Calculated properties

formula  symmetry  system  theory  result
RbAgSe4  P212121  -  r²SCAN+rVV10  G 11 GPa; modulus of elasticity 28 GPa
RbZr4S8  R-3m  (0001) surface  r2SCAN  E_vac − E_F 2.67 eV